DFT results

Formula & Symmetry & System & Theory & Remark & Result & experiment \\
\hline
Mg$_3$InAsSe$_3$ & R3m & - & TASK & - & theoretical band-gap energy 2.1 eV & - \\
cubic GeS (311) surface & Fm-3m & - & DFT-r2SCAN & perhaps lowered by a distortion & specific surface energy 0.1 J/m² & - \\
Ba3GaN3 & P21/c & - & HSEsol & - & theoretical band-gap energy 2.4 eV & - \\
orthorhombic Bi$_4$Ti$_3$O$_{12}$ & Aea2 & - & r2SCANh & - & heat of formation -2.3 eV atom⁻¹ & - \\
Co2NiPt & P42/mmc & - & DFT-r2SCAN & - & bulk modulus B 221 GPa & - \\
Sr$_2$La$_2$CdZnTl$_2$ & P-4m2 & - & DFT-r2SCAN & - & bulk modulus B 41 GPa & - \\
PaSi$_3$ (110) surface & Pm-3m & - & DFT-PBEsol & - & vacuum work function 4.1 eV & - \\
Nb$_5$C$_4$N & P-3m1 & - & DFT-r2SCAN & - & magnetization M 0.0 Bohr magnetons per atom & - \\
TiMo$_2$ZnC$_2$ (10-10) surface & P6$_3$/mmc & - & DFT-r2SCAN & - & specific surface energy 2.1 J/m² & - \\
Na$_3$As & Fm-3m & temperature: 600, bands: hse06, doping: 21 & Boltzmann transport at a constant relaxation time (r2SCAN's bands fitted to HSE06's, without spin-orbit coupling) & - & maximum p-type power factor at 600 K (τ = 10 fs) 77.8 μW/(cm K²); best-axis power factor S²σ at optimal hole doping at 600 K for a relaxation time of 10 fs 77.8 μW/(cm K²); thermoelectric power factor (PF) anisotropy ratio, best/worst axis, with hole doping optimised for the best axis (T = 600 K) 1.0 & - \\
CaAu$_2$Si$_2$ & I4/mmm & - & DFT-r2SCAN & - & phonon-limited resistivity at 300 K along the most conductive direction (r2SCAN) 10.26 μΩ·cm; r2SCAN electrical resistivity anisotropy ratio (max/min) 1.55; electrical resistivity due to phonon scattering at 77 K, calculated with Ziman's formula and the r2SCAN functional 2.41 μΩ·cm; temperature coefficient of the phonon-limited resistivity at 300 K in r2SCAN 0.363 % per K; r2SCAN Drude scattering time τ at 300 K 11.2 fs; intraband plasma energy at the r2SCAN level 5.70 eV & - \\
WC-type VN & P-6m2 & - & DFT-r2SCAN & - & shear modulus μ 279 GPa; Young's modulus 664 GPa & VN (NaCl type, Fm-3m): shear modulus 142 GPa; VN (cubic, Fm-3m): Young's modulus 380 GPa (298 K) \\
ZnBe$_2$Se$_3$ & R3m & temperature: 300, grain: 20 & r2SCAN+rVV10 & - & lattice thermal conductivity along the c axis at 300 K (BTE, r2SCAN) 17.21 W/mK & - \\
La3Co8 & Im-3m & - & DFT-r2SCAN & - & heat of formation 0.1 eV atom⁻¹ & - \\
2H-CuScO$_2$ & P6$_3$/mmc & temperature: 300 & DFT-HSE06 & - & largest eigenvalue of the κ$_l$ tensor at 300 K (HSE06 + BTE) 49.39 W/mK; HSE06-BTE average κ$_{lat}$ at 300 K with no isotope scattering 33.17 W/mK; relative weight of the four-phonon channel in the scattering of phonons that carry heat, from HSE06-based Boltzmann transport at 300 K 8.3 %; phonon MFP at 50% of cumulative κ$_L$ at 300 K from the HSE06 Boltzmann transport equation 136.1 nm; a-axis lattice thermal conductivity at 300 K (BTE, HSE06) 23.75 W/mK; BTE-calculated LTC along the b axis at 300 K using HSE06 23.75 W/mK & - \\
Sb2TeSe2 & R3m & - & DFT-r2SCAN & - & bulk modulus B 24 GPa & - \\
Mn$_3$Si & Fm-3m & - & DFT-r2SCAN & - & magnetization M 0.2 Bohr magnetons per atom & - \\
Mn$_5$Fe$_4$Sb$_2$Se$_5$ & I4/mmm & - & DFT-r2SCAN & the magnetic order is undecided & maximum magnetic moment on an individual atom 4.46 Bohr magnetons; μ$_{0M}$ 0.24 T; abs((N_↑ − N_↓)/(N_↑ + N_↓)) at E$_F$ 35 %; FM stabilisation energy against the most favourable competing order -28 meV per magnetic atom & - \\
GaVO$_4$ & I-4 & - & DFT-r2SCAN & - & heat of formation -2.3 eV atom⁻¹ & - \\
half-Heusler ZrNiBi & - & - & DFT-r2SCAN & - & bulk modulus B 115 GPa & - \\
monoclinic O$_{6}$RbVW & Cc & - & DFT-r2SCAN & - & heat of formation -2.5 eV atom⁻¹ & - \\
K$_2$Ag$_3$S$_2$I & R-3m & - & DFT-r2SCAN & - & cell volume per atom 32 Å3/atom & - \\
VBO4 & I-4 & temperature: 300 & Boltzmann equation in r2SCAN+U & - & average frequency-normalised phonon broadening at 300 K from r2SCAN+U Boltzmann transport calculations 9.33 % & - \\
Pd$_6$PH$_2$ & P2$_1$/m & - & DFT-r2SCAN & - & density ρ 10.12 g/cm3; energy relative to competing phases 34 meV per atom; cohesive energy per atom 3.88 eV atom⁻¹; D(E$_F$) 0.35 per eV per atom & - \\
tetragonal BiHfNd$_{2}$O$_{4}$ & P4/mmm & - & DFT-r2SCAN & - & shear modulus μ 53 GPa; Young's modulus 137 GPa & - \\
SrB$_2$O$_3$F$_2$ & P31m & - & DFT-r2SCAN & - & heat of formation -3.2 eV atom⁻¹ & - \\
Li3MgBiSe & R3m & - & DFT-HSE06 & - & theoretical band-gap energy 1.4 eV & - \\
zinc blende InAs & F-43m & - & rev-vdW-DF2 & - & density ρ 5.43 g/cm3; energy relative to competing phases -169 meV per atom & density 5.66 g/cm³ (sphalerite) \\
GaP3N6 & I-42d & - & DFT-r2SCAN & - & density ρ 3.84 g/cm3; energy relative to competing phases -1 meV per atom; cohesive energy per atom 4.65 eV atom⁻¹ & - \\
olivine Li$_2$ZnBr$_4$ (011) surface & - & - & r2SCAN+rVV10 & - & specific surface energy 0.2 J/m² & - \\
As2SeS2 & Pnma & - & r2SCAN+rVV10 & - & magnetization M 0.0 Bohr magnetons per atom & - \\
LaMoO3 & Pnma & double counting: following, bands: r2scan, kelvin: 600, wavelength: 633 & r2SCAN+DMFT at 600 K with no U on the anions & - & α$_{sol}$ (200 nm film, DMFT) 76 % & - \\